Calculated properties

Task: estimate the r²SCAN result for Mg-site Li in monoclinic MgGa2Se2Te2 (space group #5) (on 1 of 5 sublattice sites) (remark: doubtful: the moment doesn't fit the electron count, so bands are partly filled on this k-mesh).
Answer: total spin moment per cell 0.747 Bohr magnetons and largest on-site spin moment 0.095 Bohr magnetons

Q: What does LDA give for the (110) surface of tetragonal MgWRh2 (space group #123) (t_film = 6.1 Å)?
A: The surface energy is 2.49 J m⁻².

Task: estimate the MACE-MPA-0 (machine-learned potential) result for trigonal Pt2PTe3 (space group #164).
Answer: GH 11.70 GPa, Hill Young's modulus EH 30.10 GPa, C11 109.2 GPa, C12 49.72 GPa, C13 18.30 GPa and C33 6.00 GPa

Q: What does HSE06 give for a neutral vacancy on the In sublattice (site 2 of 4) in rhombohedral In4Al3P6As (space group #160) (42-site supercell) (remark: doubtful: the moment doesn't fit the electron count, so bands are partly filled on this k-mesh)?
A: The computed largest energy gap near the Fermi level is 0.815 eV, the computed gap between the highest occupied and lowest unoccupied levels is 0.000 eV, the total spin moment per cell is 1.5 Bohr magnetons and the largest on-site spin moment is 0.292 Bohr magnetons.